Calculated properties

Formula  Space group  System  Theory  Remark  Result
MgZnO2 (Pmc21) with Nb on 6.25% of the Zn sites (1.3×10²¹ cm⁻³)  -  ordered alloy, periodic array of neutral dopants, at the undoped r2SCAN lattice, no spin-orbit coupling  HSE06 on r²SCAN geometries  not checked against measurements; one dopant per cell can't show mixed charge states  number of free electrons per dopant atom 1
MoO<sub>2</sub>I<sub>2</sub> on O/Mo(321) at an O precoverage of 10.8 atoms/nm²  -  periodic surface cell of 1.11 square nanometres  rev-vdW-DF2  this method missed its lab check on clean surfaces; the layer rearranges into a higher form than its reference, and a lower one may exist; it may split as it lands  E<sub>ad</sub> (negative = bound) -3.54 eV; coverage-induced change in adsorption energy from the clean surface (positive if weaker) 3.53 eV
pristine Ru(0001)  -  band of the rock of CH3 bonded to Si (the lower in wavenumber of 2 such; 3 modes per cell) at the reacting site after the step SiMe3* → SiMe2* + Me* (earlier: SiMe3(NMe2) dissociates at its bond to NMe2), slab model with a cell area of 1.0 nm²  rev-vdW-DF2  such values missed their lab check in r2SCAN+rVV10; the product may have lower forms  harmonic freq. (intensity-weighted avg.) 687 1/cm
Sb-doped α-Ga<sub>2</sub>O<sub>3</sub> (R-3c) with 6.25% of the Ga sites substituted (2.6×10²¹ cm⁻³)  -  neutral dopants in a periodic supercell, undoped r2SCAN lattice parameters, without SOC  LAK on r²SCAN geometries  not checked against measurements  ΔE<sub>VBM</sub> (doped minus undoped, host cores aligned) -0.047 eV; retained spectral weight at the valence band maximum (VBM) 94 %; Sb contribution to the valence band maximum 0.7 %
hydroxylated α-cristobalite SiO<sub>2</sub>(101) (single silanols, 4.9 OH/nm²)  -  Mn atom (in CHMnO2; bonded to O, and to 3 O of the surface) of the adsorbed product of the step O-Mn(EtCp)* + HCOOH → O-Mn(O2CH)* + EtCpH (earlier: Mn(EtCp)2 binds at O-H and loses EtCp as EtCpH), surface concentration Γ = 0.61 nm⁻²  PBEsol ΔSCF on r²SCAN+rVV10 geometries  its lab check passed, but had no case like this; its calibration, in a metal, may not carry over; the product may have lower forms; less sure, as electrons probably drifted into a level that the hole pulls down; about the mean of a spin-split line; less sure for a transition metal in a compound  Mn 2p3/2 core ionization energy (relative to the vacuum level of the surface with no adsorbate, calibrated using one experimental peak) 647.04 eV
amorphous In-Zn oxide (In:Zn = 1:5)  -  Zn atom (bonded to 4 O; 2.40 Å from the defect) at interstitial H (charge -1; as H on metal; nearest metals Zn at 1.6 Å, Zn at 1.7 Å, Zn at 2.4 Å, Zn at 2.5 Å and In at 3.1 Å)  r2SCAN  not checked against measurements; a learned potential made the glass; usually not the lowest form at this charge; without the cell's charged background, about 0.2 eV higher per unit of positive charge; with the core hole its sign may differ  initial-state contribution to the Zn 1s binding energy shift from the average over Zn atoms in the defect-free film 0.06 eV; initial-state contribution to the Zn 1s binding energy shift, referenced to the same atom with no defect present -0.08 eV
clean, distorted cubic TaN(100) surface  -  Si atom (in I2Si; bonded to 2 I, and to Ta of the surface) of reacted SiI4 (split into I2Si (on Ta) and 2 × I (on Ta)), surface concentration Γ = 0.65 nm⁻²  PBEsol ΔSCF on r²SCAN+rVV10 geometries  its lab check passed, but had no case like this; the thin slab distorts; the surface is metastable, as it has a lower form; the slab is probably too thin, so it may be 0.4 eV off; other products may be lower  Si 2p3/2 BE (vs. E<sub>F</sub>, one-point calibration to experiment) 99.84 eV
wurtzite AlN  -  pair made of a Ca dopant on an Al site and a Sc dopant on an Al site, charge 0, spin 1/2, about C1 symmetry, nucleus: Sc with 5 N at 2.01 to 2.88 Å, part of the defect, 4.0 Å from the atom with the most spin  r²SCAN on HSE06 geometries  transition-metal guests' couplings missed their lab check  isotropic component of the ⁴⁵Sc hyperfine interaction -0.44 MHz; anisotropic hyperfine constant b of ⁴⁵Sc (A∥ = a + 2b) 0.26 MHz
splitting of adsorbed SiI<sub>2</sub>OCH<sub>3</sub> into adsorbed SiIOCH<sub>3</sub> and one iodine adatom on the silicon-terminated (210) face of HfSi (axis lengths b < c < a)  -  -  harmonic transition-state theory on rev-vdW-DF2  this method missed its lab check on barriers  200 °C forward rate constant, log10(k/s⁻¹) 12.5; 300 °C forward rate constant, log10(k/s⁻¹) 12.7; 400 °C forward rate constant, log10(k/s⁻¹) 12.8; common logarithm of the rate constant of the back reaction in s⁻¹ per site, at 300 °C and unit coverages 10.0
V_W near the a-HfO<sub>2</sub>/1L-WSe<sub>2</sub> interface  -  3.2 Å into the monolayer WSe2 from interface 2, at a site bonded to 6 Se, Fermi level at the VBM of monolayer WSe2, against bcc W  HISS  one site in one model; the carrier is trapped on other atoms nearby; a hybrid's energy for a metal is a doubtful reference; not checked against measurements  formation energy (q = -1) 6.05 eV
gas-phase ion-pair formation e⁻ + Te(NHMe)(NEtMe) → Te(NEtMe)⁻ + NHMe⁺ (rearranged) + e⁻  -  -  B2GP-PLYP-D3(BJ)//ωB97X-D3(BJ)  not checked against measurements  reaction threshold energy from thermochemistry at 0 K 6.33 eV
zinc-blende GaP  F-43m  Be on Ga's site, charge -1, atom: P with 1 Be at 2.21 Å and 3 Ga at 2.35 Å, 2.2 Å from the defect  r2SCAN  -  ground-state Bader charge of P -1.02 e; Δq<sub>Bader</sub>(P) relative to the pristine bulk -0.22 e
gas-phase ligand-exchange reaction Nb(N(CH<sub>3</sub>)<sub>2</sub>)5 + Al(CH<sub>3</sub>)<sub>3</sub> → Nb(N(CH<sub>3</sub>)<sub>2</sub>)4(CH<sub>3</sub>) + Al(N(CH<sub>3</sub>)<sub>2</sub>)(CH<sub>3</sub>)<sub>2</sub>  -  -  ωB97X-D3(BJ)  -  Nb-C bond length in the first product (bond formed by the reaction) 2.20 Å; MBO of the newly formed Nb–C bond in product 1 1.13; first product's Hirshfeld charge on niobium 0.82 e; new Al–N bond length in the second product 1.78 Å; MBO of the newly formed Al–N bond in product 2 1.14; net charge on Al in the second product from Hirshfeld population analysis 0.57 e
pre-reaction complex for the gas-phase abstraction reaction TaCl<sub>5</sub> + GeH<sub>3</sub> → TaCl<sub>4</sub> + GeH<sub>3</sub>Cl  -  S = 1/2  PBE0-D3(BJ)//ωB97X-D3(BJ)  not checked against measurements; strong spin-orbit coupling is left out  relative enthalpy at 298 K (vs. separated reactants) -37.9 kJ/mol
[Bi(C<sub>5</sub>H<sub>7</sub>O<sub>2</sub>)(OH)(H<sub>2</sub>O)<sub>2</sub>]⁺ cation in water  -  roughly square pyramidal, singlet, ligand bound by 2 carbonyl O; ligand, in any protonation state: acetylacetonate  B3LYP-D4/C-PCM with no outer waters  -  maximum harmonic vibrational wavenumber 3821 1/cm
amorphous Ga-Zn oxide (Ga:Zn = 1:2)  -  O atom (neighbours Ga at 1.86 Å (which has 5 O), Zn at 1.96 Å (4 O), Zn at 2.00 Å (3 O); 3.05 Å from the defect) at interstitial H (charge -1; as H on metal; nearest metals Zn at 1.7 Å, Zn at 1.8 Å, Zn at 2.7 Å, Zn at 3.0 Å and Zn at 3.3 Å)  HSE06 ΔSCF on r²SCAN geometries  not checked against measurements; a learned potential made the glass; usually not the lowest form at this charge; includes a lasting rearrangement of the glass; without the cell's charged background, about 0.2 eV higher per unit of positive charge  O 1s chemical shift in binding energy, referenced to the average of all O sites in the defect-free film -0.60 eV
ordered Hf<sub>0.5</sub>Zr<sub>0.5</sub>O<sub>2</sub>  No. 7  pair made of a Ga dopant on a Hf site and an O monovacancy, 2Hf+1Zr-coordinated O site (mean 2.11 Å), net spin polarization 0 μB in the +1 charge state and 1 μB in the 0 charge state, +1 state taken in its metastable configuration  HSE06  one charge is never the lowest (negative U); the host also self-traps holes; such values missed their lab check  emission bandwidth at 0 K for hole capture by a center of charge 0 0.55 eV
bare TiN(100)  -  Br atom (bonded to Ti of the surface; one of 2 alike) of reacted Br2 (split into 2 × Br (on Ti)), coverage 0.86 per nm²  r²SCAN+rVV10  other products may be lower  bromine–titanium bond distance to the surface 2.50 Å; height h above the top non-H atom of the adsorbate-free slab 2.6 Å
P63mc 4H-SiC with 6.25% Be occupancy of the C sublattice (3.0×10²¹ cm⁻³)  -  neutral impurity under periodic boundary conditions, cubic-like (k) site surrounded by 4 Si, site-symmetry group 3m, cell held at the undoped r2SCAN lattice, without spin-orbit coupling  LAK on r²SCAN geometries  not checked against measurements; another form is close in energy, and other methods may prefer it; the valence band edge is ill-defined  calculated ε̄_p(maj) − E<sub>V</sub> of the in-gap Be p level, majority spin 0.74 eV; calculated lower band edge of the majority-spin Be p defect band within the gap, above E<sub>V</sub> 0.18 eV; calculated upper edge of the majority-spin beryllium p level in the band gap above the valence-band maximum 1.08 eV; majority-spin Be p gap-state occupancy 97 %; on-site Be contribution to the majority-channel Be p state in the forbidden gap 29 %
NH<sub>2</sub>/NH-terminated β-Si<sub>3</sub>N<sub>4</sub>(0001) (6.0 NH<sub>2</sub>/nm², 6.0 NH/nm²)  -  etch step (*N)SiF3 + H2S(g) → *NH + SiF3(SH)(g) (H2S breaking the last Si-N back bond; once the site has reacted with 2 HF; the site also has a dative bond), lateral cell size: 1.50 nm²  HSE06-D3(BJ)//r²SCAN+rVV10  other bonds change too; the reference surface relaxed to a lower form  calculated gap between the highest occupied and lowest unoccupied levels of the thin slab at the TS, including surface states 4.83 eV; calculated E<sub>LUMO</sub> − E<sub>HOMO</sub> of the reacted thin slab (surface states counted, any gas product removed) 4.20 eV; highest occupied energy level of the slab relative to vacuum after the reaction step and removal of any gaseous product -4.94 eV; vacuum-aligned lowest unoccupied level of the product slab, free of gaseous products -0.74 eV
C  Fd-3m  Be on C's site next to interstitial C, charge -1, spin 1/2, about C1 symmetry, nucleus: C with 4 C at 1.48 to 1.56 Å, 2.05 Å from the atom with the most spin  HSE06  this charge is never the stable one  ¹³C isotropic hyperfine parameter a<sub>iso</sub> 50.8 MHz; ¹³C anisotropic hyperfine parameter b (A∥ = a + 2b) 3.63 MHz; Voronoi atomic spin population ρ 0.035 electrons; net s-electron spin within the atom's projector augmented-wave sphere 0.007 electrons; p contribution to the site's PAW-sphere spin magnetisation 0.013 electrons
surface reaction CH<sub>3</sub>OH* → CH<sub>3</sub>O* + H* over Rh(211) in the presence of 1.7 adsorbed acac groups per nm²  -  1.78 nm² cell, acac: acetylacetonate  optB88-vdW//rev-vdW-DF2  the same calculation in rev-vdW-DF2 missed its lab check on clean surfaces' barriers; the barrier may be too high, as the path starts above the reactants' lowest state; any barrier to entering the layer is left out  E<sub>TS</sub> − E(gas-phase reactant) -0.24 eV
amorphous indium gallium zinc oxide with an atomic ratio of In:Ga:Zn = 2:1:1  -  In atom (neighbours O at 2.09, 2.12, 2.18 and 2.24 Å; H at 2.09 Å; nearest metal Zn at 3.11 Å; 2.09 Å from the defect) at an O vacancy with one H 2.0 Å away (charge 0; as H on metal; the missing O was bonded to 2 In and 2 Zn; the metals nearest to the vacant site are In at 2.1 Å, In at 2.2 Å, Zn at 2.2 Å, Zn at 2.4 Å and Zn at 3.4 Å)  LAK on r²SCAN geometries  a learned potential made the glass; it may ionize in a larger cell; this form is never the stable one in HSE06  s-channel spin population in the atom's projector augmented-wave sphere 0.019 electrons; p spin population ρ<sub>p</sub> inside the atom's PAW sphere 0.023 electrons; d contribution to the atomic spin moment inside the PAW sphere 0.007 electrons
the product complex of the gas-phase silylation Co(acac)2 + Si2H6 → Co(SiH3)(acac) + SiH3OC(CH3)(CHC(CH3)(O))  -  quartet; acac: acetylacetonate  r²SCAN-D4//ωB97X-D3(BJ)  not checked against measurements  relative enthalpy at 298 K (vs. separated reactants) 47.0 kJ/mol